| Compound | Case | Functional | Remark | Result |
|---|---|---|---|---|
| amorphous Al<sub>2</sub>O<sub>3</sub> with 7.2 OH/nm² | reaction MoCl5 → MoCl4* + Cl* at a full inhibitor layer of dichlorodimethylsilane (bound by SiMe2Cl2 + H* → SiC2H6Cl* + HCl; 3.6 per nm²), less one molecule per cell,, A = 1.11 nm² per cell | r2SCAN+rVV10 | not checked against measurements; one patch of a glass that a learned potential made; the slab has a lower form | transition-state energy relative to the separated reactants 0.60 eV; surface reaction barrier starting from the adsorbed state 1.25 eV; change in transition-state energy due to the inhibitor (inhibited − uninhibited, most favorable site on each) 2.37 eV |
| bare Ru(0001) | reaction [C5HF6O2]* + Hf(NMe2)4 → NMe2* + [C5HF6O2]Hf(NMe2)3* (Hf(NMe2)4 = tetrakis(dimethylamido)hafnium) at a full inhibitor layer of hexafluoroacetylacetone (enol) (bound by Hhfac → C5HO2F6* + ½ H2; 2.5 per nm²), 1.57 nm² cell | rev-vdW-DF2//r2SCAN+rVV10 | not checked against measurements; from a constrained structure, not a true saddle | transition-state energy relative to the separated reactants 2.41 eV; surface reaction barrier starting from the adsorbed state 3.14 eV |
| clean (110) facet of Mo | reaction [C4H10O3P]* + Mo(CO)6 → [C4H10O3P]Mo(CO)5* + CO at a full inhibitor layer of butylphosphonic acid (bound by BuPO3H2 → PC4H10O3* + ½ H2; 5.9 per nm²), A = 1.54 nm² per cell | r2SCAN+rVV10 | not checked against measurements; from a constrained structure, not a true saddle | transition-state energy relative to the separated reactants 5.95 eV; surface reaction barrier starting from the adsorbed state 6.32 eV |
| amorphous SiO<sub>2</sub> with 4.1 OH/nm² | reaction [C5H9O2]* + HfCl4 → Cl* + [C5H9O2]HfCl3 at a full inhibitor layer of pivalic acid (bound by tBuCOOH + OH* → C5H9O2* + H2O; 2.8 per nm²), A = 1.45 nm² per cell | rev-vdW-DF2//r2SCAN+rVV10 | not checked against measurements; a higher saddle may lie on the way; one patch of a glass that a learned potential made; the slab has a lower form | transition-state energy relative to the separated reactants 0.24 eV; surface reaction barrier starting from the adsorbed state 1.03 eV |
| amorphous Si<sub>3</sub>N<sub>4</sub> with surface densities of 4.3 NH<sub>2</sub> and 4.3 NH per nm² | reaction RuO4 → RuO4* (in which the surface's Si-N bond parts) at a full inhibitor layer of benzotriazole (bound by benzotriazole + NH2* → C6H4N3* + NH3; 3.4 per nm²), A = 1.16 nm² per cell | r2SCAN+rVV10 | not checked against measurements; a structure isn't fully relaxed; from a constrained structure, not a true saddle; its edge-sharing tetrahedra may be unusually reactive; one patch of a glass that a learned potential made; the slab has a lower form | transition-state energy relative to the separated reactants 2.65 eV; surface reaction barrier starting from the adsorbed state 3.38 eV; change in transition-state energy due to the inhibitor (inhibited − uninhibited, most favorable site on each) 2.25 eV |
| TiN(100) (clean surface) | reaction [C4H12NSi]* + Hf(NMe2)4 → NMe2* + [C4H12NSi]Hf(NMe2)3* (Hf(NMe2)4 = tetrakis(dimethylamido)hafnium) at a full inhibitor layer of bis(dimethylamino)dimethylsilane (bound by SiMe2(NMe2)2 → SiC4H12N* + C2H6N*; 1.1 per nm²), less one molecule per cell,, A = 1.78 nm² per cell | rev-vdW-DF2//r2SCAN+rVV10 | not checked against measurements; from a constrained structure, not a true saddle; its electronic state is in doubt | transition-state energy relative to the separated reactants 2.29 eV; surface reaction barrier starting from the adsorbed state 4.84 eV |
| clean (110) facet of W | reaction Mo(NtBu)2(NMe2)2 → Mo(NtBu)2(NMe2)* + NMe2* (Mo(NtBu)2(NMe2)2 = bis(tert-butylimido)bis(dimethylamido)molybdenum) at a full inhibitor layer of (dimethylamino)trimethylsilane (bound by SiMe3(NMe2) → SiC5H14N* + ½ H2; 2.0 per nm²), A = 1.48 nm² per cell | rev-vdW-DF2//r2SCAN+rVV10 | not checked against measurements; an unconfirmed saddle; the inhibitors move aside, over an unknown barrier | transition-state energy relative to the separated reactants 2.10 eV; change in transition-state energy due to the inhibitor (inhibited − uninhibited, most favorable site on each) 6.85 eV |
| amorphous HfO<sub>2</sub> with 6.7 OH/nm² | reaction O-H* + Hf(NEtMe)4 → O-Hf(NEtMe)3* + HNEtMe (Hf(NEtMe)4 = tetrakis(ethylmethylamido)hafnium) at a full inhibitor layer of butanethiol (bound by BuSH + OH* → C4H9S* + H2O; 3.3 per nm²), less one molecule per cell,, A = 1.19 nm² per cell | optB88-vdW//r2SCAN+rVV10 | not checked against measurements; one patch of a glass that a learned potential made | transition-state energy relative to the separated reactants -1.26 eV; surface reaction barrier starting from the adsorbed state 0.24 eV; change in transition-state energy due to the inhibitor (inhibited − uninhibited, most favorable site on each) 0.92 eV; reaction energy with the products still adsorbed, referenced to the separated reactants -1.94 eV; reaction energy including product desorption, relative to the separated reactants -1.65 eV |